Calculated properties

AgBO2 (I-42d), S substituting for O, 1 in 16 by DFT-PBEsol -> substitution energy 1.9 eV
tetragonal CeRuSi3 (I4mm), Ru-site Pd (Pd_Ru), 1 in 5 by DFT (r2SCAN) -> substitution energy 0.3 eV
TiMo2TaSi4 (Pmm2), V substituting for Mo (next to 2 Mo, 6 Si and 4 Ta), 1 in 8 by DFT (r2SCAN) -> substitution energy -0.3 eV
tetragonal MnPd5S (P4/mmm), Mn-site Co (Co_Mn), 1 in 4 by DFT (r2SCAN) -> substitution energy 1.6 eV
enargite-type Cu3S4Sb, S-site Ge (Ge_S) (site 3 of 3), 1 in 16 by DFT (LDA) (remark: doubtful: it includes the strain energy of another functional's geometry) -> substitution energy 1.3 eV
tetragonal AgCoZr4 (P4/mcc), Zr-site Hf (Hf_Zr), 1 in 16 by DFT (LDA) (remark: doubtful: it includes the strain energy of another functional's geometry) -> substitution energy 0.0 eV
monoclinic Co4Hf2ScSi4 (C2/m), Hf-site Nb (Nb_Hf), 1 in 6 by r2SCAN+SOC (remark: doubtful: it includes the strain energy of another functional's geometry) -> substitution energy 0.5 eV
WPt2 (Immm), Mg substituting for W, 1 in 9 by PET-MAD-S 1.6 (machine-learned potential) -> substitution energy -0.7 eV
Cd5ZnS5Te (P3m1), Tl substituting for Cd (site 3 of 5), 1 in 20 by PET-OMat-S+D3(BJ) (machine-learned potential) -> substitution energy 1.4 eV
VCo3 (Pm-3m), Ir substituting for Co, 1 in 24 by PET-OMat-S (machine-learned potential) -> substitution energy -0.4 eV
monoclinic CsSiTe3 (Cc), Te-site I (I_Te) (site 2 of 6), 1 in 24 by hybrid DFT (HSE06) -> substitution energy 0.4 eV
delafossite AlCuO2 (R-3m), Al-site W (W_Al), 1 in 13 by hybrid DFT (HSE06) -> substitution energy 6.0 eV